DFT results

Formula; Symmetry; Method; Remark; Formation energy per atom [eV/atom]
Sn₃BaO₄; No. 190; MACE-MPA-0 (machine-learned potential); -; -1.82
Ru₃Ta₂La; No. 123; r2SCAN; -; -0.38
Cu₂TlCsBr₃Cl; No. 1; r2SCAN; -; -1.04
AlAu₃; No. 194; SCAN; doubtful: it includes the strain energy of another functional's geometry; -0.30